Computed values

## ZrI4 at Al-terminated ZrAl3(110) (D0₂₃ phase)
detailed balance with unit sticking on optB88-vdW//rev-vdW-DF2 results
remark: the same calculation in rev-vdW-DF2 missed its lab check on binding energies
log₁₀ of the desorption rate coefficient in s⁻¹ at 200 °C: -10.3
log₁₀ of the desorption rate coefficient in s⁻¹ at 300 °C: -5.4
log₁₀ of the desorption rate coefficient in s⁻¹ at 400 °C: -2.1

## Co(iPr-dad)2 adsorbed on Co/Si-terminated CoSi2(110), iPr-dad: 1,4-diisopropyl-1,4-diazabutadiene
detailed balance with unit sticking on r2SCAN+rVV10//rev-vdW-DF2 results
remark: the same calculation in rev-vdW-DF2 missed its lab check on binding energies
log₁₀ of the desorption rate coefficient in s⁻¹ at 200 °C: 2.9
log₁₀ of the desorption rate coefficient in s⁻¹ at 300 °C: 6.0
log₁₀ of the desorption rate coefficient in s⁻¹ at 400 °C: 8.1

## CH2CNH adsorbate on NiAl(100), Al-terminated
detailed balance with unit sticking on optB88-vdW//rev-vdW-DF2 results
remark: the same calculation in rev-vdW-DF2 missed its lab check on binding energies
log₁₀ of the desorption rate coefficient in s⁻¹ at 200 °C: -17.5
log₁₀ of the desorption rate coefficient in s⁻¹ at 300 °C: -11.2
log₁₀ of the desorption rate coefficient in s⁻¹ at 400 °C: -6.8

## Ni(CH2CHCH2)2 adsorbate on Ni2Al3(10-11), Al-terminated
detailed balance with unit sticking on optB88-vdW//rev-vdW-DF2 results
remark: the same calculation in rev-vdW-DF2 missed its lab check on binding energies; some starts fell apart, so it may be short-lived
log₁₀ of the desorption rate coefficient in s⁻¹ at 200 °C: -19.7
log₁₀ of the desorption rate coefficient in s⁻¹ at 300 °C: -13.3
log₁₀ of the desorption rate coefficient in s⁻¹ at 400 °C: -8.9

## MeCpH adsorbed on Hf/N-terminated HfN(100), MeCpH: 1-methylcyclopentadiene
detailed balance with unit sticking on r2SCAN+rVV10//rev-vdW-DF2 results
remark: the same calculation in rev-vdW-DF2 missed its lab check on binding energies
log₁₀ of the desorption rate coefficient in s⁻¹ at 200 °C: -4.9
log₁₀ of the desorption rate coefficient in s⁻¹ at 300 °C: -0.8
log₁₀ of the desorption rate coefficient in s⁻¹ at 400 °C: 2.0

## AlH2(hfac) adsorbed on Al/Cu-terminated θ-CuAl2(101), hfac: hexafluoroacetylacetonate
detailed balance with unit sticking on rev-vdW-DF2 results
remark: this method missed its lab check on binding energies
log₁₀ of the desorption rate coefficient in s⁻¹ at 200 °C: -2.0
log₁₀ of the desorption rate coefficient in s⁻¹ at 300 °C: 1.7
log₁₀ of the desorption rate coefficient in s⁻¹ at 400 °C: 4.3

## CH3CH2CH2N(CH3)CH3 adsorbed on Ni/Si-terminated NiSi(010) (axes b < a < c)
detailed balance with unit sticking on r2SCAN+rVV10//rev-vdW-DF2 results
remark: the same calculation in rev-vdW-DF2 missed its lab check on binding energies
log₁₀ of the desorption rate coefficient in s⁻¹ at 200 °C: 2.8
log₁₀ of the desorption rate coefficient in s⁻¹ at 300 °C: 5.4
log₁₀ of the desorption rate coefficient in s⁻¹ at 400 °C: 7.2

## AlI on the Al/Cu-terminated η2-CuAl(001) surface, with a the longest and b the shortest cell axis
detailed balance with unit sticking on r2SCAN+rVV10//rev-vdW-DF2 results
remark: the same calculation in rev-vdW-DF2 missed its lab check on binding energies
log₁₀ of the desorption rate coefficient in s⁻¹ at 200 °C: -8.3
log₁₀ of the desorption rate coefficient in s⁻¹ at 300 °C: -4.1
log₁₀ of the desorption rate coefficient in s⁻¹ at 400 °C: -1.2

## cyclic CH2CH2CH2CH2CH2CH2CHCH adsorbed on the Ir(100) surface
detailed balance with unit sticking on r2SCAN+rVV10//rev-vdW-DF2 results
remark: the same calculation in rev-vdW-DF2 missed its lab check on binding energies
log₁₀ of the desorption rate coefficient in s⁻¹ at 200 °C: -6.9
log₁₀ of the desorption rate coefficient in s⁻¹ at 300 °C: -2.6
log₁₀ of the desorption rate coefficient in s⁻¹ at 400 °C: 0.5

## SiCl3CH3(ads) on Co(0001)
detailed balance with unit sticking on r2SCAN+rVV10//rev-vdW-DF2 results
remark: the same calculation in rev-vdW-DF2 missed its lab check on binding energies
log₁₀ of the desorption rate coefficient in s⁻¹ at 200 °C: 10.2
log₁₀ of the desorption rate coefficient in s⁻¹ at 300 °C: 11.1
log₁₀ of the desorption rate coefficient in s⁻¹ at 400 °C: 11.8